| compound | space group | case | functional | ionization potential (IP) [eV] |
|---|---|---|---|---|
| trigonal NaLi₅P₂ | P3m1 | (11-20)-oriented surface, 4.3 Å film | DFT-LDA | 3.03 |
| KCdCl3 | Pnma | (010) surface, 6.1 Å film | HSE | 8.14 |